[r²SCAN+rVV10] Bi5SbO16P2 in P2, (010)-oriented surface: E_vac − E_VBM (semilocal DFT) = 7.38 eV, semilocal EA = 5.82 eV
[GGA-PBE] Ca2YPt in Pnma: average volume per atom = 30.0 Å3/atom